| Formula | Symmetry | Case | Functional | Remark | Result |
|---|---|---|---|---|---|
| Co5Ga6 | Immm | (001) surface, 18.0 Å film | SOGGA | doubtful: it includes the strain energy of another functional's geometry | surface formation energy 1.84 J/m² |
| Al8Ca3Ba | Cm | Zn replacing Al (site 2 of 4), 1/24 substitution | r²SCAN+SOC | - | near-Fermi-level density of states (DOS, window half-width ≈ 0.4 eV) 0.480 states/eV per atom |
| V3Zr2Hf3N8 | R3m | O replacing N (site 5 of 8), 12.5% O-doped | PBEsol+DMFT | - | largest screened d-shell local moment in the paramagnetic phase 1.843 μB; highest instantaneous on-site magnetic moment of the d electrons 2.382 μB |
| AlGaNAs | P2221 | (110) face, 7.1 Å slab | r²SCAN+rVV10 | - | conduction band minimum below the vacuum level 4.13 eV |
| Zn2MgS3 | Cmc21 | neutral interstitial O, 48-atom supercell | HSE | - | calculated largest Eg near the Fermi energy 3.809 eV; calculated energy of the lowest unoccupied state relative to the highest occupied state 3.809 eV |
| Mo2CoNiSi2 | R3m | (11-20) surface, 5.8 Å film | DFT-LDA | - | near-Fermi-level density of states (DOS, window half-width ≈ 0.2 eV) 0.932 states/eV per atom |
| titanium monosilicide (TiSi) | Cmcm | (010) face, 14.0 Å slab | r²SCAN | - | work function Φ 3.48 eV |
| orthorhombic cesium lead chloride | Pnma | neutral vacancy on the Cl sublattice (site 1 of 2), 40-atom supercell | r²SCAN+rVV10 | - | calculated largest Eg near the Fermi energy 1.878 eV; calculated energy of the lowest unoccupied state relative to the highest occupied state 0.000 eV |